DFT-r2SCAN run on (11-20)-oriented Mg5Zn surface (No. 187), 4.7 Å film finished: work function = 3.63 eV
DFT-HSE06 run on (010)-oriented Ru3CuAl8 surface (No. 71), 12.5 Å film finished: density of states within about 0.2 eV of the Fermi level = 0.141 states/eV per atom
DFT-r2SCAN run on TiRh2Sn (No. 139), neutral missing Rh atom, 32-atom cell (remark: doubtful: the average over energy may be far from the value at the Fermi level itself, and can even change the other way) finished: density of states within about 0.4 eV of the Fermi level = 0.431 states/eV per atom
DFT-r2SCAN run on Li2O (lithia) (No. 225), (311) surface plane, 18.0 Å film finished: electron affinity = 1.21 eV
GAM run on Mg3CdZn3O7 (No. 160), neutral missing Zn atom (site 3 of 3), 42-atom cell, from the pure elements (remark: doubtful: it includes the strain energy of another functional's geometry) finished: formation energy = 5.41 eV
vdW-DF-cx run on ordered Mg0.25Cd0.75Se (No. 215), P dopant on a Se site, 1 in 16 (remark: doubtful: it includes the strain energy of another functional's geometry) finished: substitution energy = 2.29 eV
r2SCAN+rVV10 run on Rb2NaMnF6 (No. 139) finished: largest spin moment on one atom = 3.429 μB
EAM (force field) run on (11-20)-oriented ZrPdAg surface (No. 194), 9.4 Å film finished: surface energy = 1.36 J/m2
SevenNet-l3i5 (machine-learned potential) run on Pd2AuAgSn4 (No. 164) (remark: without LO-TO splitting) finished: highest zone-center phonon = 159 cm-1
DFT-r2SCAN run on (110)-oriented ZrTi2Ru3 surface (No. 123), 6.6 Å film finished: work function = 4.47 eV
DFT-PBEsol run on Pb3Hg3SeTe4S (No. 8) finished: hole mass (harmonic mean over directions) = 0.383 m_e, energy of mixing from Pb3Hg3SeTe5 and Pb3Hg3SeS5 in the Cm structure = 17.78 meV/atom
DFT-PBEsol run on Nb3VN5 (No. 8) finished: density of states within about 0.4 eV of the Fermi level = 0.358 states/eV per atom, energy of mixing from Nb4N5 and V4N5 in the I4/m structure = 21.94 meV/atom